Compound; Space group; expt.; Functional; ΔHf [eV/atom]
beta-NaFeO2-type InLiS2; -; -; LDA; -0.97
epsilon-TeI4; -; TeI4 (phase not stated): formation enthalpy -41.1 kJ/mol (average from literature data); SCAN; -0.12
CuP2; P21/c; formation enthalpy -29 kcal/mol, or -0.419 eV/atom (298 K); rVV10; -0.11
KH; Fm-3m; formation enthalpy -57.9 kJ/mol (NaCl type, 298 K); RPBE; -0.15
Th3P4-type Nd3Te4; -; -; revPBE; -1.41
Cs2SO4; Pnma; formation enthalpy -1443 kJ/mol (orthorhombic); PBE; -1.86
In3Gd; Pm-3m; -; r2SCAN+D4; -0.54
MnPb2O4; P-42_1c; -; r2SCAN+U; -1.59